First-principles data

4H-SiC (P63mc), O on C's site next to P on Si's site, 4H polytype, charge +2, spin 1/2, on the hexagonal site of C and the quasi-cubic site of Si, about Cs symmetry, nucleus: Si with 4 C at 1.87 to 1.91 Å, 2.91 Å from the atom with the most spin
functional: PBEsol on HSE06 geometries
N↑ − N↓ in the atom's Voronoi cell: 0.028 electrons

diamond cubic Si (Fd-3m), interstitial Ru, charge +1, spin 1/2, about D2d symmetry, nucleus: Si with 4 Si at 2.35 to 2.37 Å, 4.51 Å from the atom with the most spin, mean of 8 alike
functional: DD-PBE0 on HSE06 geometries
N↑ − N↓ in the atom's Voronoi cell: 0.003 electrons